Simulation summary

crystal, case, experimental value, theory, calculated band gap [eV]
zincblende AlN, "(1 1 0) surface plane, 15.6-Å-thick slab", "bulk AlN (zincblende, F-43m): band gap 5.4 eV (298 K)", PBE0@PBE, 4.72